Calculations on monoclinic O5SrTeZn (C2/c) with GW (G0W0 from r2SCAN) yield a theoretical direct band gap of 4.36 eV, a QP weight at the VBM of 0.77, a spectral weight of the quasiparticle peak at the CBM of 0.83, a theoretical SOC-corrected band gap of 4.37 eV and a theoretical lowest direct bandgap including spin-orbit interaction of 4.37 eV.
Calculations on orthorhombic Ca6Pt5 (Immm) with r²SCAN yield an interband ε2 at 0.5 eV of 44, an interband ε2 at 0.75 eV of 59, an interband ε2 at 1 eV of 38, an interband ε2 at 1.25 eV of 29, an interband ε2 at 1.5 eV of 26 and an interband ε2 at 2 eV of 15.
With r2SCAN+rVV10, we obtain for tetragonal BrCl3GeTl2 (I4mm) an avg. Bader vol. (Tl) of 33.1 Å^3, an avg. Bader vol. (Ge) of 15.0 Å^3, an avg. Bader vol. (Br) of 40.6 Å^3 and an avg. Bader vol. (Cl) of 29.3 Å^3.
With r2SCAN+rVV10, we obtain for monoclinic C2H6Te2 (C2/c) a theoretical lowest direct bandgap including spin-orbit interaction of 1.58 eV.
Calculations on orthorhombic ordered Hf0.5Ti0.5Rh (Cmcm) with r²SCAN yield a plasma energy of 4.40 eV, an rms electron group velocity at EF of 3.92 ×10⁵ m/s, a product of resistivity and mean free path of 10.8 ×10⁻¹⁶ Ω m², a lowest plasma frequency ωp of 3.96 eV, a largest principal plasma frequency of 4.97 eV and a ρλ product along the best axis of 8.36 ×10⁻¹⁶ Ω m².
With r²SCAN, we obtain for tetragonal AlY8 (I4/mmm) a magnetic moment per atom of 0.00 μ_B/atom.
With r²SCAN, we obtain for tetragonal B2CCo2Gd (I4/mmm) a Gd 5d projected DOS at the Fermi level (states/eV per Gd atom) of 0.19, a Gd 4f projected DOS at the Fermi level (states/eV per Gd atom) of 0.020, a Co 3d projected DOS at the Fermi level (states/eV per Co atom) of 0.82, a B 2p projected DOS at the Fermi level (states/eV per B atom) of 0.080 and a C 2p projected DOS at the Fermi level (states/eV per C atom) of 0.11.
With r²SCAN, we obtain for tetragonal Al4Au3Ba2Sn (P-4m2) a number of electrons in occupied 5s states per Sn atom of 1.4, a mean energy of the filled tin 5s states measured from the Fermi level of -7.65 eV, a number of electrons in occupied 5p states per Sn atom of 3.0 and a mean energy of the filled tin 5p states measured from the Fermi level of -3.29 eV.
With r²SCAN, we obtain for orthorhombic AlIr3Ti2 (Cmmm) a product of resistivity and electron mean free path along the least favourable axis of 22.0 ×10⁻¹⁶ Ω m².
Calculations on monoclinic Rb3ScTe6Th2 (C2/m) with r2SCAN+rVV10 yield an electronic DOS at the Fermi energy of 0.58 per eV per atom.
With r2SCAN+rVV10, we obtain for trigonal Cl6LiPdRb (P312) an avg. Bader charge (Rb) of 0.89 e, an avg. Bader charge (Li) of 0.91 e, an avg. Bader charge (Pd) of 1.07 e and an avg. Bader charge (Cl) of -0.48 e.
With r2SCAN+U, we obtain for trigonal MnO6PtTi (P-31c) an electron DOS mass mde of 3.4 mₑ, a CB effective density of states at 300 K of 1.6e+20 per cm³, a spacing of the two lowest conduction bands in the spin channel of the CBM of 0.00 eV, an effective mass of a hole (m*h) of 3.1 mₑ, a valence band DOS mass of 10 mₑ and a 300 K effective density of valence-band states NV of 8.3e+20 per cm³.